First-principles data

| Formula | Case | Functional | Remark | ΔΦ [eV] |
|---|---|---|---|---|
| unmodified copper (100) | ordered monolayer of the carboxylic acid C5H10O2 (R-COOH → RCOO* + ½ H2, R = butyl), molecular coverage 4.51 nm⁻², 2 per periodic cell | r²SCAN+rVV10 on rev-vdW-DF2 geometries | this kind of calculation missed its lab check; such changes were mostly too negative | -1.04 |